Computed values

A defect pair of interstitial N and a substitutional Sc impurity at the Ga site in gallium nitride (charge +2, Cs symmetry, local vibrational mode: the 2nd highest of 3, in a phonon gap) was studied in r²SCAN, where its KE(defect N)/KE(mode) equals 0.47, its mode kinetic energy fraction on N at 1.18 Å from the defect's N equals 0.40, its fraction of the mode's kinetic energy on a Ga atom 2.02 Å from the defect's N atom equals 0.04 and its vibration angle of the defect's N atom with respect to the c-axis equals 42 deg.